Relaxed structures from a DFT study of Ru on In's site in InP (F-43m)

They can include metastable forms and reference structures, such as a clean host or a free molecule. Learned potentials proposed many of the starting structures, and made any amorphous part.

A periodic cell (In127P128Ru, charge +1), relaxed in HSE06:
256
Lattice="-11.8044 11.8044 11.8044 11.8044 -11.8044 11.8044 11.8044 11.8044 -11.8044" pbc="T T T"
In 11.777 8.889 -8.889
In 8.889 11.777 -8.889
P 7.374 7.374 -7.375
P 13.271 7.415 -7.415
P 10.331 10.331 -7.373
P 7.415 13.271 -7.415
In 5.897 5.897 -5.897
In 11.801 5.922 -5.922
In 8.847 8.847 -5.898
In 5.921 11.801 -5.922
P 7.369 4.421 -4.42
P 13.278 4.441 -4.441
P 4.42 7.369 -4.421
P 10.328 7.378 -4.426
P 7.378 10.328 -4.426
P 4.441 13.278 -4.442
In 11.805 2.96 -2.96
In 17.702 2.957 -2.956
In 8.849 5.899 -2.95
In 14.754 5.906 -2.955
In 5.898 8.849 -2.95
In 2.96 11.805 -2.96
In 5.906 14.755 -2.955
In 2.956 17.702 -2.956
In 5.895 2.943 -2.943
In 2.943 5.895 -2.943
In 11.803 8.852 -2.946
In 8.852 11.803 -2.946
P 7.382 1.476 -1.475
P 13.276 1.48 -1.48
P 19.177 1.473 -1.472
P 4.389 4.389 -1.467
P 10.329 4.428 -1.477
P 16.23 4.426 -1.476
P 1.475 7.383 -1.475
P 7.363 7.363 -1.474
P 13.281 7.376 -1.474
P 4.428 10.33 -1.477
P 10.324 10.325 -1.472
P 1.48 13.276 -1.48
P 7.376 13.282 -1.475
P 4.426 16.231 -1.476
P 1.472 19.177 -1.472
P 1.318 1.319 -1.319
Ru -0.001 0 -0.001
In 5.914 0 0
In 11.804 0 0
In 17.694 -0.001 0
In 2.915 2.915 0.027
In 8.858 2.952 0.001
In 14.75 2.952 -0.001
In 0 5.915 0
In 5.883 5.883 0.004
In 11.804 5.902 0
In 8.844 8.845 -0.001
In 2.952 8.858 0.001
In 0 11.804 0
In 5.902 11.804 0
In 2.952 14.751 -0.001
In 0 17.694 0
P 1.319 -1.319 1.319
P -1.319 1.319 1.319
P 7.382 -1.475 1.476
P 13.276 -1.48 1.48
P 19.176 -1.474 1.473
P 4.432 1.473 1.474
P 10.332 1.48 1.48
P 16.226 1.475 1.476
P 1.473 4.432 1.473
P 7.378 4.426 1.477
P 13.278 4.428 1.477
P -1.475 7.382 1.476
P 4.426 7.378 1.477
P 10.327 7.377 1.475
P 1.48 10.332 1.48
P 7.376 10.327 1.474
P -1.48 13.276 1.48
P 4.428 13.279 1.477
P 1.475 16.226 1.476
P -1.473 19.176 1.473
In 5.895 -2.943 2.944
In 2.915 0.027 2.916
In 0.027 2.916 2.916
In 17.713 2.943 2.944
In -2.943 5.896 2.944
In 11.805 8.852 2.946
In 8.852 11.806 2.946
In 2.943 17.713 2.944
In 11.805 -2.96 2.96
In 17.701 -2.957 2.957
In 8.858 0.001 2.952
In 14.75 -0.001 2.952
In 5.907 2.957 2.958
In 11.804 2.96 2.96
In 2.957 5.907 2.957
In 8.854 5.906 2.955
In 14.759 5.898 2.951
In 0.001 8.858 2.952
In 5.906 8.854 2.955
In -2.96 11.805 2.96
In 2.959 11.804 2.96
In -0.002 14.751 2.952
In 5.898 14.76 2.95
In -2.957 17.701 2.957
P 7.369 -4.421 4.421
P 13.278 -4.442 4.442
P 4.389 -1.467 4.39
P 10.33 -1.477 4.428
P 16.23 -1.477 4.426
P 1.473 1.473 4.432
P 7.378 1.476 4.427
P 13.279 1.477 4.428
P -1.467 4.389 4.389
P 4.429 4.43 4.43
P 10.33 4.442 4.442
P 16.239 4.421 4.421
P -4.421 7.369 4.421
P 1.476 7.378 4.427
P 7.383 7.384 4.435
P 13.28 7.378 4.427
P -1.478 10.33 4.428
P 4.441 10.33 4.442
P 10.329 10.329 4.422
P -4.442 13.278 4.442
P 1.477 13.279 4.428
P 7.378 13.281 4.426
P -1.477 16.23 4.427
P 4.42 16.24 4.421
In 5.897 -5.897 5.897
In 11.801 -5.922 5.922
In 8.849 -2.951 5.899
In 14.754 -2.955 5.906
In 2.943 -2.943 5.896
In 0 0 5.914
In 5.882 0.003 5.883
In 11.804 0 5.902
In -2.944 2.943 5.895
In 2.957 2.957 5.907
In 8.854 2.955 5.906
In 14.759 2.95 5.899
In -5.897 5.897 5.897
In 0.003 5.883 5.883
In 5.907 5.908 5.908
In 11.807 5.922 5.922
In -2.951 8.849 5.899
In 2.955 8.854 5.906
In 8.861 8.861 5.909
In -5.922 11.801 5.922
In 0 11.804 5.902
In 5.921 11.808 5.922
In -2.956 14.754 5.906
In 2.95 14.759 5.899
P 7.374 -7.375 7.375
P 13.271 -7.415 7.415
P 4.421 -4.421 7.369
P 10.328 -4.427 7.378
P 1.475 -1.475 7.383
P 7.363 -1.474 7.363
P 13.281 -1.475 7.377
P -1.476 1.475 7.383
P 4.426 1.476 7.378
P 10.327 1.474 7.377
P -4.421 4.421 7.369
P 1.476 4.426 7.378
P 7.383 4.435 7.384
P 13.28 4.426 7.378
P -7.375 7.375 7.375
P -1.474 7.363 7.363
P 4.435 7.384 7.384
P 10.336 7.415 7.415
P -4.427 10.328 7.378
P 1.474 10.327 7.377
P 7.415 10.337 7.415
P -7.415 13.272 7.415
P -1.475 13.281 7.377
P 4.426 13.281 7.378
In 8.847 -5.898 8.848
In 5.898 -2.951 8.85
In 8.844 -0.001 8.845
In -2.951 5.899 8.85
In -5.898 8.848 8.848
In -0.001 8.844 8.845
In 11.777 -8.889 8.888
In 11.803 -2.946 8.852
In 2.952 0.001 8.858
In 11.805 2.946 8.853
In 0.001 2.952 8.858
In 5.906 2.955 8.854
In 2.955 5.906 8.854
In 8.861 5.908 8.861
In 5.909 8.861 8.861
In 11.831 8.889 8.889
In -8.889 11.778 8.888
In -2.947 11.803 8.853
In 2.946 11.805 8.852
In 8.888 11.831 8.888
P 10.332 -7.373 10.332
P 7.378 -4.427 10.328
P 4.428 -1.478 10.33
P 10.324 -1.472 10.325
P 1.479 1.48 10.332
P 7.376 1.474 10.327
P -1.478 4.428 10.33
P 4.441 4.441 10.33
P 10.329 4.421 10.329
P -4.427 7.378 10.328
P 1.474 7.376 10.327
P 7.415 7.415 10.337
P -7.373 10.332 10.332
P -1.472 10.325 10.325
P 4.421 10.329 10.329
P 10.484 10.485 10.485
In 8.889 -8.889 11.778
In 5.922 -5.922 11.802
In 2.96 -2.96 11.805
In 8.852 -2.946 11.803
In 0 0 11.804
In 5.902 0 11.805
In 8.852 2.946 11.806
In -2.96 2.96 11.805
In 2.959 2.96 11.804
In -5.922 5.922 11.801
In 0 5.902 11.804
In 5.921 5.921 11.808
In -8.889 8.888 11.777
In -2.947 8.852 11.803
In 2.946 8.852 11.806
In 8.888 8.888 11.832
P 7.415 -7.416 13.272
P 4.441 -4.442 13.279
P 1.48 -1.48 13.276
P 7.376 -1.475 13.282
P -1.48 1.48 13.276
P 4.428 1.477 13.279
P -4.442 4.442 13.278
P 1.477 4.428 13.279
P 7.378 4.426 13.281
P -7.415 7.415 13.272
P -1.475 7.376 13.282
P 4.426 7.378 13.281
In 5.906 -2.955 14.755
In 2.952 -0.002 14.751
In -0.001 2.952 14.751
In 5.898 2.95 14.76
In -2.956 5.906 14.755
In 2.95 5.898 14.76
P 4.426 -1.477 16.231
P 1.475 1.475 16.226
P -1.477 4.426 16.231
P 4.42 4.421 16.24
In 2.956 -2.957 17.702
In -0.001 0 17.694
In 2.943 2.943 17.713
In -2.957 2.957 17.702
P 1.472 -1.472 19.177
P -1.474 1.473 19.177

A periodic cell (In127P128Ru, net moment 1 μB), relaxed in HSE06:
256
Lattice="-11.8044 11.8044 11.8044 11.8044 -11.8044 11.8044 11.8044 11.8044 -11.8044" pbc="T T T"
In 8.858 11.803 -8.855
P 10.334 10.325 -7.381
P 7.383 13.282 -7.381
In 5.902 5.901 -5.903
In 8.859 8.846 -5.907
In 14.758 8.845 -5.905
In 5.906 11.804 -5.907
P 7.376 4.426 -4.427
P 10.335 7.368 -4.433
P 16.234 7.366 -4.433
P 7.384 10.326 -4.434
P 4.423 19.167 -4.414
In 8.855 5.9 -2.953
In 14.756 5.878 -2.97
In 11.809 8.846 -2.957
In 5.907 8.85 -2.959
In 2.956 11.803 -2.957
In 8.863 11.801 -2.961
In 5.903 14.753 -2.954
In 11.803 2.949 -2.949
In 5.898 2.955 -2.948
In 2.95 5.932 -2.925
In 2.95 17.683 -2.932
P 1.474 1.477 -1.474
P 7.371 1.479 -1.469
P 13.278 1.476 -1.469
P 19.184 1.478 -1.475
P 4.424 4.434 -1.471
P 10.329 4.426 -1.474
P 16.234 4.424 -1.475
P 7.381 7.378 -1.479
P 13.284 7.362 -1.488
P 4.439 10.334 -1.488
P 10.336 10.326 -1.482
P 1.481 13.275 -1.479
P 7.392 13.284 -1.49
P 1.472 19.17 -1.47
P 1.493 7.43 -1.432
P 4.422 16.194 -1.448
In 5.898 -0.002 0.004
In 11.8 0 0.005
In 17.71 0 0.002
In 2.949 2.955 0.003
In 8.85 2.955 0.004
In 14.757 2.951 0.003
In 0.009 5.926 0.009
In 5.901 5.913 0.001
In 11.805 5.901 0
In 14.755 8.846 -0.009
In 8.861 8.85 -0.005
In 5.923 11.801 -0.021
In 2.967 14.687 0.04
In 0.009 17.681 0.009
In 5.898 17.692 0.004
In 2.949 20.65 0.003
In 2.967 8.932 0.057
In 0.062 11.817 0.062
P 7.373 -1.48 1.479
P 13.276 -1.478 1.479
P -1.474 1.477 1.474
P 4.424 1.477 1.478
P 10.323 1.477 1.479
P 16.238 1.479 1.479
P 1.477 4.435 1.477
P 7.373 4.434 1.478
P 13.279 4.426 1.478
P -1.432 7.429 1.492
P 4.426 7.391 1.476
P 10.332 7.379 1.477
P 7.39 10.334 1.463
P 4.361 13.092 1.541
P -1.479 13.275 1.481
P 1.485 16.193 1.484
P 7.35 16.194 1.48
P -1.47 19.17 1.472
P 4.423 19.172 1.479
P 1.472 22.131 1.472
P 1.657 10.508 1.658
In 0.003 2.955 2.949
In 17.718 2.961 2.949
In -2.925 5.931 2.95
In 5.845 8.932 2.935
In 8.859 11.803 2.946
In 5.862 14.687 2.935
In 0.003 20.65 2.948
In 2.951 -0.003 2.951
In 8.848 -0.001 2.953
In 14.755 0.002 2.951
In 5.899 2.955 2.953
In 11.792 2.961 2.953
In 2.951 5.916 2.951
In 8.827 5.932 2.952
In 14.755 5.902 2.951
In 0.057 8.931 2.967
In 11.808 8.855 2.952
In -2.957 11.803 2.956
Ru 2.952 11.897 2.95
In 0.041 14.686 2.966
In -2.932 17.683 2.95
In 2.951 17.685 2.951
P 4.244 10.509 4.245
P 13.278 -4.427 4.426
P 4.43 -1.477 4.43
P 10.323 -1.48 4.427
P 16.235 -1.478 4.423
P 1.478 1.477 4.424
P 7.376 1.477 4.428
P 13.273 1.479 4.423
P -1.471 4.434 4.424
P 4.425 4.435 4.425
P 10.311 4.444 4.424
P 16.232 4.426 4.424
P 1.476 7.391 4.426
P 7.333 7.43 4.409
P 13.281 7.377 4.429
P -1.488 10.333 4.439
P 10.333 10.331 4.427
P 1.542 13.089 4.359
P 7.381 13.275 4.421
P -1.447 16.193 4.422
P 4.418 16.193 4.417
P -4.414 19.166 4.423
P 1.479 19.171 4.423
In 2.935 8.932 5.845
In 5.84 11.817 5.84
In 11.804 -5.899 5.908
In 8.851 -2.958 5.906
In 14.755 -2.949 5.899
In 0.005 -0.002 5.897
In 5.91 -0.003 5.91
In 11.801 0 5.9
In -2.948 2.955 5.898
In 2.953 2.955 5.899
In 8.848 2.958 5.903
In 14.754 2.951 5.899
In -5.903 5.901 5.902
In 0.001 5.913 5.901
In 5.893 5.926 5.893
In 11.799 5.905 5.903
In 14.756 8.846 5.911
In -2.959 8.85 5.907
In 8.84 8.863 5.894
In -5.907 11.804 5.906
In -0.021 11.8 5.923
In 2.936 14.686 5.861
In -2.954 14.753 5.903
In 8.851 14.753 5.902
In 0.005 17.692 5.897
In 5.893 17.681 5.893
P 4.409 7.43 7.334
P 7.333 10.345 7.333
P 1.48 16.193 7.349
P 7.38 -7.38 7.38
P 13.282 -7.36 7.396
P 10.335 -4.42 7.388
P 16.23 -4.425 7.375
P 1.479 -1.48 7.373
P 7.393 -1.475 7.393
P 13.279 -1.474 7.374
P -1.468 1.479 7.37
P 4.428 1.477 7.376
P 10.327 1.478 7.377
P 16.233 1.476 7.371
P -4.427 4.427 7.376
P 1.478 4.434 7.373
P 7.369 4.442 7.369
P 13.277 4.425 7.377
P -1.479 7.378 7.381
P 10.318 7.385 7.372
P -4.434 10.326 7.384
P 1.463 10.333 7.39
P 13.28 10.325 7.383
P -7.381 13.282 7.383
P -1.489 13.284 7.391
P 4.421 13.275 7.381
In 2.953 -0.001 8.848
In 0.004 2.955 8.85
In 5.903 2.958 8.848
In 2.952 5.932 8.827
In 5.894 8.863 8.84
In 8.829 11.805 8.829
In 11.804 -8.847 8.859
In 8.855 -5.9 8.855
In 5.906 -2.958 8.851
In 11.812 -2.942 8.866
In 8.877 0 8.877
In 11.805 2.948 8.855
In -2.953 5.9 8.855
In 8.851 5.905 8.851
In -5.907 8.846 8.859
In 11.801 8.847 8.855
In -0.005 8.85 8.861
In -8.855 11.803 8.858
In -2.961 11.801 8.863
In 2.946 11.803 8.859
In 5.902 14.753 8.851
P 10.337 -7.363 10.337
P 7.388 -4.42 10.335
P 4.427 -1.48 10.323
P 1.479 1.477 10.323
P 7.377 1.478 10.327
P -1.474 4.427 10.329
P 4.424 4.444 10.311
P 10.327 4.424 10.327
P -4.432 7.368 10.335
P 1.477 7.379 10.332
P 7.372 7.385 10.318
P -7.381 10.325 10.334
P -1.482 10.326 10.336
P 4.427 10.331 10.333
P 10.314 10.33 10.314
P 10.373 -1.46 10.373
In 8.859 -8.847 11.804
In 5.907 -5.899 11.804
In 8.866 -2.942 11.812
In 0.005 0 11.8
In 5.9 0 11.8
In -2.948 2.949 11.803
In 8.855 2.948 11.804
In 2.953 2.961 11.792
In 0.001 5.901 11.805
In 5.903 5.905 11.799
In -2.957 8.846 11.809
In 8.855 8.847 11.801
In 2.952 8.855 11.808
In 11.796 11.802 11.796
P 7.396 -7.36 13.282
P 4.426 -4.428 13.278
P 1.479 -1.478 13.275
P 7.374 -1.474 13.279
P -1.469 1.476 13.278
P 4.423 1.479 13.273
P 1.478 4.426 13.279
P 7.377 4.425 13.277
P -1.488 7.362 13.284
P 4.429 7.377 13.28
P 7.383 10.325 13.28
In 5.899 -2.949 14.754
In 2.951 0.002 14.755
In 0.004 2.951 14.757
In 5.899 2.951 14.754
In -2.97 5.879 14.756
In 2.951 5.902 14.755
In -5.905 8.845 14.758
In -0.009 8.846 14.755
In 5.911 8.846 14.756
P 7.375 -4.425 16.23
P 4.423 -1.478 16.235
P 1.479 1.479 16.238
P 7.371 1.476 16.233
P -1.475 4.425 16.234
P 4.424 4.426 16.232
P -4.432 7.366 16.234
In 0.003 0 17.71
In 2.949 2.961 17.718
P -1.475 1.478 19.184

A periodic cell (In127P128Ru, charge -1), relaxed in r2SCAN:
256
Lattice="-11.8135 11.8135 11.8135 11.8135 -11.8135 11.8135 11.8135 11.8135 -11.8135" pbc="T T T"
P 10.337 10.337 -7.42
In 5.909 5.909 -5.908
In 8.871 8.871 -5.933
P 4.451 13.287 -4.45
P 7.395 4.435 -4.437
P 13.287 4.451 -4.45
P 4.435 7.396 -4.437
P 10.343 7.393 -4.446
P 7.393 10.343 -4.446
In 5.92 2.963 -2.957
In 11.817 2.968 -2.964
In 2.963 5.92 -2.957
In 8.872 5.918 -2.963
In 14.768 5.914 -2.961
In 5.917 8.872 -2.963
In 11.819 8.867 -2.966
In 2.968 11.818 -2.964
In 8.867 11.819 -2.966
In 5.914 14.768 -2.962
In 17.727 2.948 -2.942
In 2.949 17.727 -2.942
P 7.392 1.481 -1.477
P 13.287 1.486 -1.479
P 19.195 1.471 -1.467
P 10.342 4.44 -1.478
P 16.242 4.434 -1.478
P 4.495 4.495 -1.498
P 1.481 7.392 -1.477
P 7.413 7.413 -1.485
P 13.292 7.389 -1.48
P 4.439 10.343 -1.478
P 10.346 10.346 -1.484
P 1.486 13.287 -1.479
P 7.389 13.292 -1.48
P 4.434 16.242 -1.479
P 1.471 19.195 -1.467
P 1.465 1.465 -1.24
In 5.905 0.011 0.003
In 11.813 0 -0.002
In 3.028 3.028 -0.023
In 8.865 2.961 -0.001
In 14.767 2.959 0.003
In 0.01 5.906 0.003
In 5.946 5.946 0.004
In 11.816 5.916 0.003
In 2.961 8.865 -0.001
In 8.879 8.879 0.004
In 0 11.814 -0.002
In 5.916 11.817 0.003
In 2.959 14.767 0.003
P 22.385 1.24 1.228
P 1.241 22.383 1.229
P 4.444 1.502 1.468
P 10.341 1.482 1.479
P 16.242 1.478 1.473
P 1.502 4.444 1.468
P 7.397 4.442 1.482
P 13.291 4.44 1.483
P 4.442 7.397 1.482
P 10.345 7.394 1.486
P 1.482 10.341 1.479
P 7.394 10.345 1.486
P 4.439 13.291 1.483
P 1.478 16.242 1.473
In 2.865 -0.002 2.822
In 20.761 0.002 2.823
In -0.002 2.864 2.822
In 0.001 20.761 2.823
In 5.887 -2.945 2.945
In 8.861 -0.004 2.949
In 14.765 0.004 2.949
In 17.74 2.945 2.945
In -2.945 5.887 2.945
In -0.004 8.862 2.949
In 0.003 14.765 2.949
In 2.945 17.74 2.945
In 11.814 -2.964 2.961
In 5.915 2.955 2.953
In 11.813 2.964 2.962
In 2.955 5.915 2.953
In 8.869 5.915 2.964
In 14.769 5.914 2.967
In 5.914 8.869 2.964
In 11.817 8.867 2.973
In 2.964 11.813 2.962
In 8.867 11.817 2.973
In 5.914 14.769 2.967
P 7.372 -4.424 4.423
P 13.284 -4.442 4.449
P 4.376 -1.452 4.363
P 10.337 -1.479 4.431
P 16.239 -1.472 4.427
P 1.476 1.476 4.393
P 7.387 1.472 4.427
P 13.29 1.479 4.431
P 19.25 1.452 4.363
P -1.452 4.376 4.362
P 4.433 4.433 4.426
P 10.343 4.443 4.449
P 16.255 4.424 4.423
P -4.424 7.372 4.423
P 1.472 7.387 4.427
P 7.389 7.39 4.442
P -1.479 10.337 4.431
P 4.442 10.343 4.449
P -4.443 13.284 4.449
P 1.479 13.29 4.431
P -1.472 16.239 4.427
P 4.424 16.255 4.423
P 1.452 19.25 4.363
P 13.295 7.394 4.454
P 10.343 10.343 4.455
P 7.394 13.296 4.454
In 5.906 -5.906 5.907
In 11.815 -5.927 5.938
In 8.854 -2.955 5.905
In 2.945 -2.945 5.868
In 14.767 -2.947 5.905
In 0 0 5.865
In 5.872 -0.008 5.867
In 11.813 0 5.907
In 17.755 0.008 5.867
In -2.945 2.945 5.868
In 2.942 2.942 5.88
In 8.86 2.947 5.905
In 14.773 2.955 5.905
In -5.906 5.906 5.907
In -0.008 5.871 5.866
In 5.904 5.905 5.906
In 11.812 5.928 5.938
In -2.955 8.854 5.905
In 2.947 8.86 5.905
In 8.862 8.862 5.93
In -5.927 11.815 5.938
In 0 11.814 5.907
In 5.927 11.812 5.938
In -2.947 14.767 5.905
In 2.955 14.773 5.905
In 0.008 17.755 5.867
P 7.381 -7.381 7.392
P 13.289 -7.407 7.426
P 4.419 -4.419 7.364
P 10.332 -4.429 7.388
P 1.473 -1.473 7.362
P 7.362 -1.473 7.364
P 13.29 -1.473 7.386
P -1.473 1.473 7.362
P 4.42 1.471 7.368
P 10.336 1.473 7.386
P -4.419 4.419 7.364
P 1.47 4.42 7.368
P 7.378 4.418 7.377
P 13.295 4.429 7.388
P -7.381 7.381 7.392
P -1.473 7.362 7.363
P 4.418 7.378 7.377
P 10.338 7.408 7.427
P -4.429 10.332 7.388
P 1.473 10.336 7.386
P 7.407 10.338 7.427
P -7.408 13.289 7.426
P -1.473 13.291 7.386
P 4.429 13.295 7.388
In 2.946 -0.006 8.847
In 8.845 -0.004 8.85
In -0.006 2.946 8.847
In -0.004 8.845 8.85
In 8.865 -5.914 8.872
In 5.9 -2.955 8.852
In 11.812 -2.95 8.863
In 5.896 2.942 8.851
In 11.815 2.951 8.863
In -2.955 5.9 8.852
In 2.942 5.896 8.851
In 8.85 5.894 8.857
In -5.914 8.865 8.871
In 5.893 8.85 8.857
In -2.95 11.812 8.863
In 2.95 11.815 8.863
In 11.86 -8.907 8.963
In 11.767 8.908 8.963
In 8.908 11.767 8.963
In -8.908 11.86 8.963
P 10.343 -7.381 10.346
P 7.379 -4.429 10.335
P 4.424 -1.478 10.334
P 10.328 -1.473 10.335
P 1.467 1.467 10.33
P 7.374 1.471 10.335
P -1.478 4.424 10.333
P 4.401 4.401 10.329
P 10.333 4.422 10.337
P 7.319 7.319 10.316
P -4.429 7.379 10.335
P 1.471 7.374 10.335
P -7.381 10.342 10.346
P -1.473 10.328 10.335
P 4.421 10.333 10.337
P 10.35 10.35 10.576
In 8.951 -8.951 11.82
In 5.936 -5.936 11.818
In 2.961 -2.961 11.818
In 8.854 -2.953 11.816
In 0 0 11.819
In 5.897 -0.003 11.816
In 2.935 2.935 11.818
In 8.852 2.949 11.813
In -2.961 2.961 11.818
In -5.936 5.936 11.817
In -0.003 5.897 11.816
In 5.867 5.867 11.818
In 11.803 5.908 11.817
In 8.786 8.787 11.791
In -8.95 8.95 11.82
In -2.953 8.854 11.817
In 2.949 8.852 11.813
In 5.908 11.803 11.817
P 7.435 -7.435 13.27
P 4.446 -4.446 13.291
P 10.335 -4.428 13.287
P 1.48 -1.481 13.297
P 7.374 -1.478 13.297
P -1.481 1.48 13.297
P 4.419 1.469 13.3
P 10.331 1.473 13.293
P -4.446 4.446 13.291
P 1.468 4.42 13.3
P 7.371 4.416 13.296
P -7.435 7.434 13.27
P -1.478 7.374 13.297
P 4.416 7.371 13.296
P 10.311 7.369 13.282
P -4.428 10.336 13.287
P 1.473 10.332 13.293
P 7.369 10.311 13.282
In 5.9 -2.956 14.78
In 2.946 -0.004 14.787
In 8.85 0.001 14.775
In -0.004 2.947 14.787
In 5.899 2.944 14.777
In -2.956 5.9 14.78
In 2.944 5.899 14.777
In 8.858 5.898 14.767
In 5.898 8.858 14.767
P 7.381 7.381 16.24
P 4.42 -1.482 16.267
P 1.47 1.47 16.268
P -1.482 4.42 16.267
P 4.424 4.424 16.255
In 2.951 2.951 17.743
In 2.934 -2.934 17.771
In 0 0 17.77
In -2.934 2.934 17.771
P 1.464 -1.464 19.269
P -1.464 1.464 19.269
Ru 0.002 -0.001 23.399
